First-principles data

rev-vdW-DF2 run on bare Ir(111), band of the C-H stretch of CH bonded to two C and Ru (the higher in wavenumber of 2 such; 6 modes per cell) at the reacting site after the step Ru(EtCp)2 → C14H17Ru* + H* (Ru(EtCp)2 dissociates at a C-H bond of an ethyl's CH3), 1.0 nm² cell (remark: the product may have lower forms) finished: mean length of the stretching bonds = 1.090 Å
HSE06 hybrid DFT run on α-quartz SiO2 [P3221], Au on Si's site, in its lowest form at each charge (remark: depends on the cell's size; not checked against measurements) finished: pressure coefficient of the transition level's height above the valence band (+1/0) = 75 meV/GPa, pressure coefficient of the transition level's depth below the conduction band (+1/0) = 30 meV/GPa
r2SCAN+rVV10 run on a free-standing (111) film of 5 cation layers cut from cubic (Fm-3m) HfO2, with 2 H2O taken up on each face per 44 Å² cell (remark: not checked against measurements; the film left that phase as it relaxed, and what it became depends on the search; sensitive to the arrangement of H) finished: effective coordination number in cation layer 1 (counted from the face with the higher vacuum level) = 6.3, effective coordination number in cation layer 2 (counted from the face with the higher vacuum level) = 6.4, effective coordination number in cation layer 3 (counted from the face with the higher vacuum level) = 6.4, effective coordination number in cation layer 4 (counted from the face with the higher vacuum level) = 6.2, effective coordination number in cation layer 5 (counted from the face with the higher vacuum level) = 6.0
HSE06 hybrid DFT run on zinc-blende Si0.5Ge0.5, Ag substitutional on Si, an ordered alloy, charge -1, spin 1, about C3v symmetry, nucleus: Ge with 3 Si at 2.36 to 2.39 Å and 1 Ag at 2.50 Å, 2.5 Å from the atom with the most spin, mean of 3 alike (remark: the ground state is unsure; the isotropic part lacks core polarization) finished: principal ⁷³Ge hyperfine value (smallest in size) = -26.3 MHz, principal ⁷³Ge hyperfine value (middle in size) = -26.5 MHz, principal ⁷³Ge hyperfine value (largest in size) = -48.0 MHz
r2SCAN on HSE06 geometries run on h-BN [P63/mmc], C on B's site next to C on N's site, at the measured lattice, charge +1, spin 1/2, about C2v symmetry, nucleus: C with 2 N at 1.36 Å and 1 C at 1.43 Å, part of the defect, 1.43 Å from the atom with the most spin finished: net spin on the atom (in its Voronoi cell) = 0.015 electrons
r2SCAN+rVV10 run on Mo(110) with one threefold-site O atom per two top-layer Mo atoms (2×1 periodicity), N atom (in C9H24N3Zr; bonded to 2 C and Zr, and to 2 Mo of the surface) of reacted Zr(NEtMe)4 (split into C9H24N3Zr (on Mo and O) and C3H8N (on Mo)), surface concentration Γ = 0.55 nm⁻² (remark: other products may be lower) finished: bond length N-C = 1.48 Å, bond length N-Zr = 2.38 Å, shortest bond length N-Mo (to the surface) = 2.42 Å, longest bond length N-Mo (to the surface) = 2.47 Å, height above the adsorbate-free surface's top heavy atom = 1.0 Å
HSE06 hybrid DFT run on Al2O3 on GaN(0001), N atom (bonded to 1 H at 1.01 Å and 3 Ga at 1.94 to 2.02 Å; bonded to the added H; 1.5 Å into the GaN from the interface at the Ga face (0001) of GaN) at interstitial H (charge +1; 1.3 Å into the GaN from the interface at the Ga face (0001) of GaN) in a stack (remark: one small model of the interface; the glass has partly ordered) finished: intrinsic-atomic-orbital (IAO) charge of N (ground state) = -0.79 e
transition-state theory on HSE06-D3(BJ) on r2SCAN+rVV10 geometries run on one Ar atom interacting with a free-standing 1H-MoSe2 monolayer containing one V_Se on its top face (remark: not checked against measurements; bonds of the sheet break open; new bonds form within the sheet; rough, by a factor of ten or more; no tunnelling) finished: log10 of the rate of crossing the barrier through the sheet in s⁻¹ (per opening, from the gas at 1 bar, 25 °C) = -121.7, log10 of the rate of crossing the barrier through the sheet in s⁻¹ (per opening, from the gas at 1 bar, 400 °C) = -50.6
RPBE//r2SCAN+rVV10 run on rearranged form of bare C54-TiSi2(001), after adsorbing 11.5 I per nm², reaction HI(g) → I(surface) + 1/2 H2(g), 1.57 nm² cell (remark: not checked against measurements; a rebuilt layer, which a real surface needn't reach) finished: mean reaction energy (from zero up to this coverage) = -0.69 eV
ωB97X-D3(BJ) run on the reactant complex of the gas-phase reaction Ru(C2H5)Cp(CO)2 + Si(OH)2(OSiH3)2 → Ru(OSi(OH)(OSiH3)2)Cp(CO)2 + C2H6, singlet; second reactant: a molecular model of a geminal silanol; surface modeled: silica finished: entropy at 298 K and 1 bar relative to the separated reactants = -196.0 J/(mol K), total Hirshfeld charge on the first reactant's atoms = 0.09 e
ωB97X-D3(BJ) run on the gas-phase silylation Ti(CH3)Cl3 + SiHCl3 → Ti(SiCl3)Cl3 + CH4 finished: Ti-C distance (reacting bond in the first reactant) = 2.01 Å, Ti-C Mayer bond order (reacting bond in the first reactant) = 1.20, Hirshfeld charge on the Ti in the first reactant = 0.45 e, H-Si distance (reacting bond in the second reactant) = 1.47 Å, H-Si Mayer bond order (reacting bond in the second reactant) = 0.94
r2SCAN meta-GGA run on ZrN [Fm-3m], under uniaxial compression along [110], all other stress components relaxed finished: transverse strain (perpendicular to the load and to [001], at 12% compressive strain) = 5.9 %, transverse strain (perpendicular to the load and to [001], at 14% compressive strain) = 7.1 %, transverse strain (perpendicular to the load and to [001], at 16% compressive strain) = 8.6 %, transverse strain (perpendicular to the load and to [001], at 18% compressive strain) = 10.5 %, transverse strain (perpendicular to the load and to [001], at 20% compressive strain) = 12.2 %
rev-vdW-DF2//r2SCAN+rVV10 run on Rh(111) + 16.1 F/nm² (adsorbed on the bare surface), surface unit cell of 0.75 nm² (remark: a rebuilt layer, which a real surface needn't reach; r2SCAN+rVV10 missed its lab check on level shifts; r2SCAN+rVV10's magnetism here may be an artefact) finished: work function = 7.39 eV, change in work function from the unmodified surface = 1.95 eV
ωB97M-V//ωB97X-D3(BJ) run on reactant complex of the gas-phase abstraction Nb((CH3)3CN)(N(CH3)2)3 + OH → Nb((CH3)3CN)(CH3NCH2)(N(CH3)2)2 + H2O, S = 1/2 (remark: not checked against measurements) finished: enthalpy at 298 K relative to the separated reactants = -200.2 kJ/mol
r2SCAN ΔSCF on r2SCAN+rVV10 geometries run on clean, distorted cubic TaN(100) surface, surface Ta atom (bonded to 5 N and H, and to C of the adsorbate; 0.7 Å below the adsorbate-free surface's top heavy atom) beside intact adsorbed Pt(MeCp)Me3, surface concentration Γ = 0.65 nm⁻² (remark: its lab check passed, but had no case like this; the thin slab distorts; the surface is metastable, as it has a lower form; partly dissociated, with a bond stretched by over 18%; the slab is probably too thin, so it may be 0.4 eV off) finished: core-level Ta 4f7/2 binding-energy shift (relative to the substrate's own line) = 0.01 eV, initial-state part of the Ta 4f7/2 shift (relative to the substrate's own line) = -0.04 eV, final-state (screening) part of the Ta 4f7/2 shift (relative to the substrate's own line) = 0.05 eV
LAK on r2SCAN geometries run on amorphous In-Ga-O with In:Ga = 1:2, In atom (bonded to 5 O; to 6 O without the defect; 2.90 Å from the defect) at interstitial H (charge -1; as a hydroxyl; nearest metals Ga at 2.5 Å, In at 2.6 Å, Ga at 2.8 Å, In at 2.9 Å and Ga at 2.9 Å) (remark: such values missed their lab check, which had only other elements; a learned potential made the glass; metals trap two of the electrons, and in HSE06 such forms are almost never as stable as charge +1; includes a lasting rearrangement of the glass) finished: quadrupole coupling C_Q of ¹¹⁵In = 160 MHz
r2SCAN meta-GGA run on a-InGaZnO4 at a low density of 5.53 g/cm³, O atom (neighbours Ga at 1.92 Å (which has 4 O), Zn at 1.97 Å (4 O), Zn at 2.04 Å (3 O), In at 2.17 Å (5 O); 3.02 Å from the defect) at an O vacancy with one H 2.6 Å away (charge 0; as H on metal; the missing O was bonded to 1 Ga and 3 Zn; the metals nearest to the vacant site are Ga at 2.0 Å, Zn at 2.3 Å, Zn at 2.6 Å, Zn at 2.8 Å and Zn at 3.3 Å) (remark: not checked against measurements; a learned potential made the glass; the structure isn't a minimum in HSE06; it may ionize in a larger cell; this form is never the stable one in HSE06) finished: isotropic ¹⁷O hyperfine coupling = -92.0 MHz, principal ¹⁷O hyperfine value (smallest in size) = -84.0 MHz, principal ¹⁷O hyperfine value (middle in size) = -84.0 MHz, principal ¹⁷O hyperfine value (largest in size) = -107 MHz
HSE06 hybrid DFT run on ordered Hf0.5Zr0.5O2 [Pc], complex formed by an O vacancy defect and an Y substitutional on Zr, polar orthorhombic phase, Hf and Zr in alternate (001) planes, charge +2, spin 1/2, on the O site with 1 Hf and 2 Zr at a mean 2.11 Å, about C1 symmetry, nucleus: O with 1 Zr at 2.13 Å, 2 Hf at 2.18 Å and 1 Y at 2.79 Å, 2.62 Å from the atom with the most spin finished: principal ¹⁷O hyperfine value (smallest in size) = -2.39 MHz, principal ¹⁷O hyperfine value (middle in size) = -2.54 MHz, principal ¹⁷O hyperfine value (largest in size) = -19.9 MHz, core-polarization part of the isotropic ¹⁷O hyperfine coupling = 4.75 MHz
r2SCAN meta-GGA run on TaC [Fm-3m], suspended 1.27 nm diameter [110]-oriented nanowire, 36 atoms per unit cell, composition Ta18C18 (remark: magnetic here, unlike the bulk, perhaps spuriously) finished: mean change in bond length on relaxing from the ideal cut = -1.5 %, largest distance between nuclei across the wire = 11.6 Å
HSE06-D3(BJ)//r2SCAN+rVV10 run on β-ZrF4(100) slab with one ZrF4 unit added, ligand transfer F* + TiCl4 → Cl* + TiFCl3, which hands Cl to the added Zr atom (originally bonded to 6 F; already with 1 Cl in place of as many F), surface unit cell of 1.54 nm² (remark: not checked against measurements) finished: adsorption energy before reaction (negative if bound) = -1.01 eV, reaction energy (from the separated reactants to the separated products) = 0.06 eV, reaction energy (from the separated reactants to the adsorbed products, before desorption) = -0.95 eV, desorption energy of the gaseous product = 1.00 eV
binary-encounter-Bethe (BEB) theory on G0W0 levels//ωB97X-D3(BJ) run on gaseous AlBr3(PMe3), name: tribromo(trimethylphosphine)aluminium (remark: not checked against measurements) finished: total electron-impact ionization cross section at 10 eV = 0.0288 Å², total electron-impact ionization cross section at 12 eV = 1.83 Å², total electron-impact ionization cross section at 15 eV = 6.05 Å², total electron-impact ionization cross section at 20 eV = 13.2 Å², total electron-impact ionization cross section at 30 eV = 22.3 Å², total electron-impact ionization cross section at 50 eV = 28.4 Å²
RPBE on r2SCAN+rVV10 geometries run on ferroelectric o-phase (Pca21) Hf0.5Zr0.5O2 (001) layer between two grounded Mo (110) contacts, 8 cation planes thick, ordered alloy, bcc Mo strained to fit the film, abrupt single-domain model, polarization counted from cubic fluorite, with Hf in place of all the outermost cations at its top interface, polarized toward the top interface (remark: not checked against measurements) finished: out-of-plane electric field in the film (negative if it opposes the polarization) = -0.2 MV/cm
DD-r2SCAN run on cubic diamond (C), substitutional Re impurity, M_tot = 2 μ_B at q = +1, M_tot = 1 μ_B at q = 0 (remark: such values missed their lab check) finished: relaxation energy (charge +1, from the geometry of charge 0) = 0.04 eV, Huang Rhys factor (charge +1, from the geometry of charge 0) = 0.40, effective phonon energy (charge +1, along the +1/0 configuration coordinate) = 93 meV, relaxation energy (charge 0, from the geometry of charge +1) = 0.04 eV, Huang Rhys factor (charge 0, from the geometry of charge +1) = 0.40, effective phonon energy (charge 0, along the +1/0 configuration coordinate) = 94 meV
LAK on r2SCAN geometries run on amorphous Ga-Zn-O with Ga:Zn = 1:5, O atom (bonded to 4 Zn; 3.57 Å from the defect) at interstitial H (charge -1; as H on metal; nearest metals Zn at 1.6 Å, Zn at 1.8 Å, Zn at 3.0 Å, Zn at 3.0 Å and Zn at 3.2 Å) (remark: such values missed their lab check; a learned potential made the glass; usually not the lowest form at this charge) finished: quadrupole coupling C_Q of ¹⁷O = 2.45 MHz
GGA-PBEsol run on H at the Σ13 (510)[001] symmetric tilt grain boundary in bcc W, 1 solute atom per 0.77 nm² (remark: the same calculation in r2SCAN missed its lab check) finished: segregation energy from an interstitial site in bulk W (negative if bound) (most stable site) = -1.28 eV
r2SCAN with HSE06 band edges run on luzonite Ga0.75Al0.25As, Hf substitutional on Al, ordered alloy, under the most favorable growth conditions for the defect, Δμ_Hf = -1.46 eV and Δμ_Al = -0.41 eV relative to the elemental phases (remark: not checked against measurements) finished: formation energy with Fermi level at valence band top (charge +1) = 1.18 eV, formation energy with Fermi level at valence band top (charge 0) = 2.57 eV, formation energy with Fermi level at valence band top (charge -1) = 4.39 eV, formation energy with Fermi level in mid gap = 2.02 eV
harmonic transition-state theory on rev-vdW-DF2 run on Al(N(CH3)2)2(EtCp)* → Al(N(CH3)2)2* + EtCp* on the Al-terminated (10-11) surface of Ni2Al3 (remark: this method missed its lab check on barriers; an adsorbate's ring lies on the surface, and has nearly left its metal) finished: log10 of the forward rate constant in s⁻¹ (200 °C) = 7.8, log10 of the forward rate constant in s⁻¹ (300 °C) = 8.8, log10 of the forward rate constant in s⁻¹ (400 °C) = 9.5
HSE06 hybrid DFT run on chlorine substituting for oxygen in amorphous In2O3, mean over 4 sites with 3 In around the defect's anion, Fermi level at the conduction band minimum, against ½Cl2 and ½O2 (remark: a learned potential made the glass; not checked against measurements; some sites trap no further electrons) finished: formation energy (charge +1) = 1.02 eV
r2SCAN meta-GGA run on amorphous Ga-Zn-O with Ga:Zn = 5:1, Ga atom (bonded to 5 O; to 4 O without the defect; 3.37 Å from the defect) at an O vacancy (charge +2; the missing O was bonded to 3 Ga; nearest metals Ga at 2.6 Å, Ga at 2.7 Å, Ga at 2.8 Å, Ga at 3.0 Å and Ga at 3.4 Å) (remark: such values missed their lab check; a learned potential made the glass) finished: quadrupole coupling C_Q of ⁷¹Ga = -16.1 MHz, field-gradient asymmetry η = 0.63
PBEsol ΔSCF on r2SCAN+rVV10 geometries run on bare, unpassivated (101) surface of the anatase polymorph of TiO2, surface O atom (bonded to 2 Ti, and to Al of the adsorbate; 0.1 Å above the adsorbate-free surface's top heavy atom) beside intact adsorbed AlMe3, surface concentration Γ = 0.86 nm⁻² (remark: its lab check passed, but had no case like this) finished: core-level O 1s binding energy (from the vacuum level of the adsorbate-free surface, calibrated to one measured line) = 535.95 eV, core-level O 1s binding-energy shift (relative to the substrate's own line) = 0.28 eV
BEEF-vdW on rev-vdW-DF2 geometries run on bare Pt(111), ordered monolayer of the carboxylic acid C3H6O2 (R-COOH → RCOO* + ½ H2, R = ethyl), 3.75 molecules per nm², 1 per cell (remark: this kind of calculation missed its lab check; such changes were mostly too negative) finished: change in work function on coating = -1.74 eV
r2SCAN+rVV10//rev-vdW-DF2 run on RhCl(CO)2_ad on the RhAl(110) facet terminated by both Al and Rh and already bearing C2H5 at a surface density of 4.0 nm⁻², 1.01 nm² surface supercell (remark: the same calculation in rev-vdW-DF2 missed its lab check on clean surfaces) finished: adsorption energy (negative if bound) = -3.52 eV